DFT results

wurtzite GaN [P63mc], interstitial Pt, charge +3, spin 1/2, about C1 symmetry, nucleus: Ga with 4 N at 1.82 to 2.09 Å and 1 Pt at 2.40 Å, 2.4 Å from the atom with the most spin | r2SCAN on HSE06 geometries (remark: this charge is never the stable one; the isotropic part lacks core polarization; in a test radical the isotropic part was over 25% off the all-electron value) | gallium-69 contact hyperfine constant -23.5 MHz | ⁶⁹Ga anisotropic hyperfine parameter b (A∥ = a + 2b) 1.16 MHz